First-principles data

We ran EAM (force field) on the monoclinic Fe3CoPdNi (010) surface (Cm, no. 8) (5.4 Å slab) and found that its γ_surf is 1.7 J/m2.

We ran PBEsol on the rhombohedral Y2ScInN4 (11-20) surface (R-3m, no. 166) (8.3 Å slab) (remark: doubtful: it includes the strain energy of another functional's geometry) and found that its γ_surf is 2.4 J/m2.

We ran PBEsol on the ferroelectric lithium metaniobate (11-20) surface (R3c, no. 161) (10.1 Å slab) (remark: doubtful: it includes the strain energy of another functional's geometry) and found that its γ_surf is 1.1 J/m2.

We ran PBE on the monoclinic tungsten diphosphide (100) surface (11.2 Å slab) and found that its γ_surf is 1.5 J/m2.